First-principles data

the gas-phase insertion SiCl4 + SiHCl → SiHCl2SiCl3 / PBE0-D3(BJ)//ωB97X-D3(BJ) / reaction enthalpy at 298 K: -208.1 kJ/mol
Cu adatom at a close-packed Pd(100) step / transition-state theory on PBEsol (remark: the same calculation in r2SCAN+rVV10 missed its lab check on barriers) / rate per path of hopping along the step's foot (25 °C): 6600 s⁻¹ / rate per path of hopping along the step's foot (100 °C): 390000 s⁻¹ / rate per path of hopping along the step's foot (250 °C): 4.1e+07 s⁻¹ / rate per path of hopping along the step's foot (400 °C): 5.5e+08 s⁻¹
trimolybdenum silicide (Mo3Si) [Pm-3n, no. 223], vacancy-mediated Ti diffusion, occupying the Mo lattice site, associated with a missing Mo atom / optB86b-vdW on r2SCAN geometries (remark: the same calculation in r2SCAN missed its lab check) / activation energy of diffusion at a fixed vacancy concentration: 3.06 eV
silicon (Si), Ga_Si-Ga_Si complex, total magnetic moment 0 μB for q = 0 and 1 μB for q = -1 / r²SCAN (remark: such energies were too low in their lab check) / vertical emission energy if radiative (electron capture at charge 0): 0.28 eV / vertical photoionization energy (electron release from charge -1): 0.63 eV / vertical emission energy if radiative (hole capture at charge -1): 0.14 eV / vertical photoionization energy (hole release from charge 0): 0.50 eV